{"compound": "strained Si₀.₅Ge₀.₅(001)-(2×1):Cl, lattice-matched in plane to Si (strain −2.0%)", "system": "reaction GeH4(g) + Cl* → H* + GeH3Cl(g) (exchange with a surface group; the two bonds swap partners) at a surface Si atom, lateral cell area of 2.36 nm²", "method": "transition-state theory on HSE06-D3(BJ)//r²SCAN+rVV10", "remark": "not checked against measurements; one random arrangement of the alloy", "log10 of the rate in s⁻¹ per unoccupied site for gas-phase reactant at 1 Torr crossing the barrier at 400 °C": -7.3, "log10 of the rate in s⁻¹ per unoccupied site for gas-phase reactant at 1 Torr crossing the barrier at 600 °C": -4.9, "log10 of the rate in s⁻¹ per unoccupied site for gas-phase reactant at 1 Torr crossing the barrier at 800 °C": -3.3, "log10 of the rate in s⁻¹ per unoccupied site for gas-phase reactant at 1 Torr crossing the barrier at 1000 °C": -2.2}
{"compound": "HfF4(100)", "system": "ligand transfer F* + SiHCl(CH3)2 → Cl* + SiHF(CH3)2, which hands Cl to a top Hf atom (originally bonded to 6 F), 1.52 nm² cell", "method": "transition-state theory on RPBE//r²SCAN+rVV10", "remark": "r2SCAN+rVV10 missed its lab check on barriers", "base-10 logarithm of the forward rate per unoccupied site in s⁻¹, from the gas at 1 Torr, 150 °C": -13.0, "base-10 logarithm of the forward rate per unoccupied site in s⁻¹, from the gas at 1 Torr, 250 °C": -10.5, "base-10 logarithm of the forward rate per unoccupied site in s⁻¹, from the gas at 1 Torr, 350 °C": -8.8}
{"compound": "α-cristobalite SiO₂(101) with 2.4 -OSi(CH3)3 nm⁻² and 2.4 OH nm⁻²", "system": "etch step (*O)Si(CH3)3 + HF(g) → *OH + SiF(CH3)3(g) (HF breaking the last Si-O back bond), A = 1.63 nm² per surface cell", "method": "transition-state theory on HSE06-D3(BJ)//r²SCAN+rVV10", "remark": "r2SCAN+rVV10 missed its lab check on barriers", "base-10 logarithm of the forward rate per unoccupied site in s⁻¹, from the gas at 1 Torr, 25 °C": -13.7, "base-10 logarithm of the forward rate per unoccupied site in s⁻¹, from the gas at 1 Torr, 250 °C": -6.9, "base-10 logarithm of the forward rate per unoccupied site in s⁻¹, from the gas at 1 Torr, 600 °C": -3.2, "log10 of the surface reaction rate constant in s⁻¹ at 25 °C, from the adsorbed state": -11.4, "log10 of the surface reaction rate constant in s⁻¹ at 250 °C, from the adsorbed state": -1.1, "log10 of the surface reaction rate constant in s⁻¹ at 600 °C, from the adsorbed state": 4.4}
{"compound": "Si(110) whose top-layer Si atoms each carry one H", "system": "etch step (*Si)(*SiH)SiF2 + H2O(g) → (*Si)SiF2(OH) + *SiH2 (H2O breaking the Si-Si chain bond; once the site has reacted with 1 HF), A = 1.25 nm² per surface cell", "method": "transition-state theory on rev-vdW-DF2//r²SCAN+rVV10", "remark": "r2SCAN+rVV10 missed its lab check on barriers", "base-10 logarithm of the forward rate per unoccupied site in s⁻¹, from the gas at 1 Torr, 25 °C": -14.5, "base-10 logarithm of the forward rate per unoccupied site in s⁻¹, from the gas at 1 Torr, 250 °C": -7.5, "base-10 logarithm of the forward rate per unoccupied site in s⁻¹, from the gas at 1 Torr, 600 °C": -3.6, "log10 of the surface reaction rate constant in s⁻¹ at 25 °C, from the adsorbed state": -7.8}
{"compound": "chlorine-passivated silicon (001) 2×1 surface with one buried C atom just under the reaction site", "system": "reaction H(g) + Cl* → HCl(g) (abstraction by a radical) at a surface Si atom, lateral cell area of 2.36 nm²", "method": "transition-state theory on HSE06-D3(BJ)//r²SCAN+rVV10 with a CCSD(T) cluster correction", "remark": "r2SCAN+rVV10 missed its lab check on barriers", "log10 of the rate in s⁻¹ per unoccupied site for gas-phase reactant at 1 Torr crossing the barrier at 400 °C": 1.6, "log10 of the rate in s⁻¹ per unoccupied site for gas-phase reactant at 1 Torr crossing the barrier at 600 °C": 2.6, "log10 of the rate in s⁻¹ per unoccupied site for gas-phase reactant at 1 Torr crossing the barrier at 800 °C": 3.2, "log10 of the rate in s⁻¹ per unoccupied site for gas-phase reactant at 1 Torr crossing the barrier at 1000 °C": 3.6}
{"compound": "YF₃(010)", "system": "ligand transfer F* + Hacac → acac* + HF, which hands acac to a top Y atom (originally bonded to 8 F), A = 1.66 nm² per surface cell", "method": "transition-state theory on RPBE//r²SCAN+rVV10", "remark": "r2SCAN+rVV10 missed its lab check on barriers; the products lie above the transition state", "base-10 logarithm of the forward rate per unoccupied site in s⁻¹, from the gas at 1 Torr, 250 °C": -6.8, "base-10 logarithm of the forward rate per unoccupied site in s⁻¹, from the gas at 1 Torr, 350 °C": -5.8}
{"compound": "β-Si₃N₄(0001) with a mixed termination of 6.0 NH₂ nm⁻² and 6.0 NH nm⁻²", "system": "etch step (*N)HfF3 + H2O(g) → *NH + HfF3(OH)(g) (H2O breaking the last Hf-N back bond; once the site has reacted with 2 HF; Hf in place of the reacting Si atom; the site also has a dative bond to *NH2), 1.50 nm² slab model", "method": "transition-state theory on HSE06-D3(BJ)//r²SCAN+rVV10", "remark": "r2SCAN+rVV10 missed its lab check on barriers; the products lie above the transition state", "log10 of the forward rate per vacant site (s⁻¹) from the gas at a reactant partial pressure of 1 Torr and 25 °C": -2.2, "log10 of the forward rate per vacant site (s⁻¹) from the gas at a reactant partial pressure of 1 Torr and 250 °C": -0.8, "log10 of the forward rate per vacant site (s⁻¹) from the gas at a reactant partial pressure of 1 Torr and 600 °C": 0.0, "log10 k (k in s⁻¹, reaction from the adsorbed state, 25 °C)": 3.2, "log10 k (k in s⁻¹, reaction from the adsorbed state, 250 °C)": 7.1, "log10 k (k in s⁻¹, reaction from the adsorbed state, 600 °C)": 9.1}
{"compound": "chlorinated monoclinic HfO2(-111), with 9.2 Cl per nm²", "system": "ligand transfer Cl* + BBr3 → Br* + BClBr2, which hands Br to a top Hf atom (originally bonded to 4 O and 3 Cl), 1.31 nm² cell", "method": "transition-state theory on RPBE//r²SCAN+rVV10", "remark": "r2SCAN+rVV10 missed its lab check on barriers; a lower path may exist; includes the strain of a crowded layer", "base-10 logarithm of the forward rate per unoccupied site in s⁻¹, from the gas at 1 Torr, 150 °C": -22.4, "base-10 logarithm of the forward rate per unoccupied site in s⁻¹, from the gas at 1 Torr, 250 °C": -18.0, "base-10 logarithm of the forward rate per unoccupied site in s⁻¹, from the gas at 1 Torr, 350 °C": -15.0}
{"compound": "pristine anatase TiO₂(101)", "system": "etch step SOCl2(g) → Cl (on 1 Ti) + SOCl (on 1 O and 1 Ti) (SOCl2 breaking its S-Cl bond), 1.16 nm² slab model", "method": "transition-state theory on rev-vdW-DF2//r²SCAN+rVV10", "remark": "not checked against measurements", "log10 of the forward rate per vacant site (s⁻¹) from the gas at a reactant partial pressure of 1 Torr and 25 °C": 4.3, "log10 of the forward rate per vacant site (s⁻¹) from the gas at a reactant partial pressure of 1 Torr and 250 °C": 2.5, "log10 of the forward rate per vacant site (s⁻¹) from the gas at a reactant partial pressure of 1 Torr and 600 °C": 1.7, "log10 k (k in s⁻¹, reaction from the adsorbed state, 25 °C)": 5.5, "log10 k (k in s⁻¹, reaction from the adsorbed state, 250 °C)": 8.3, "log10 k (k in s⁻¹, reaction from the adsorbed state, 600 °C)": 9.8}
{"compound": "clean Ge(001)-2×1, strained by −1.5% in its plane", "system": "reaction Ge2H6(g) → GeH3* + GeH3* (dissociative adsorption; the two halves go to facing atoms of two dimer rows) at whichever two nearby dimer atoms give the lowest path (bare Ge and bare Ge), 2.48 nm² cell", "method": "transition-state theory on r²SCAN+rVV10", "remark": "this method missed its lab check on barriers; a lower path may exist", "log10 of the rate in s⁻¹ per unoccupied site for gas-phase reactant at 1 Torr crossing the barrier at 300 °C": 0.9, "log10 of the rate in s⁻¹ per unoccupied site for gas-phase reactant at 1 Torr crossing the barrier at 400 °C": 1.0, "log10 of the rate in s⁻¹ per unoccupied site for gas-phase reactant at 1 Torr crossing the barrier at 500 °C": 1.1, "log10 of the surface reaction rate constant in s⁻¹, starting from the adsorbed state, at 300 °C": 7.1, "log10 of the surface reaction rate constant in s⁻¹, starting from the adsorbed state, at 400 °C": 7.9, "log10 of the surface reaction rate constant in s⁻¹, starting from the adsorbed state, at 500 °C": 8.4}
{"compound": "hydroxylated α-Al2O3(0001), with 15.3 bridging OH per nm²", "system": "reaction O-H* + AlMe3 → O-AlMe2* + CH4 (first ligand exchange), 1.37 nm² cell", "method": "transition-state theory on rev-vdW-DF2//r²SCAN+rVV10", "remark": "r2SCAN+rVV10 missed its lab check on barriers", "log10 of the rate in s⁻¹ per unoccupied site for gas-phase reactant at 1 Torr crossing the barrier at 300 °C": 4.2, "log10 of the rate in s⁻¹ per unoccupied site for gas-phase reactant at 1 Torr crossing the barrier at 400 °C": 3.3, "log10 of the surface reaction rate constant in s⁻¹, starting from the adsorbed state, at 100 °C": 3.0, "log10 of the surface reaction rate constant in s⁻¹, starting from the adsorbed state, at 200 °C": 5.0, "log10 of the surface reaction rate constant in s⁻¹, starting from the adsorbed state, at 300 °C": 6.3, "log10 of the surface reaction rate constant in s⁻¹, starting from the adsorbed state, at 400 °C": 7.3}
{"compound": "H-covered InN(0001)-2×2 with N adatoms", "system": "reaction In(CH3)3(g) + H* → In(CH3)2* + CH4(g) (exchange with a surface group; the molecule's C atom bonds to the surface group's H atom, and the rest of the molecule stays on the surface) at a surface N adatom, 1.30 nm² cell", "method": "transition-state theory on RPBE//r²SCAN+rVV10", "remark": "not checked against measurements", "log10 of the rate in s⁻¹ per unoccupied site for gas-phase reactant at 1 Torr crossing the barrier at 400 °C": -9.5, "log10 of the rate in s⁻¹ per unoccupied site for gas-phase reactant at 1 Torr crossing the barrier at 550 °C": -7.6, "log10 of the rate in s⁻¹ per unoccupied site for gas-phase reactant at 1 Torr crossing the barrier at 700 °C": -6.3}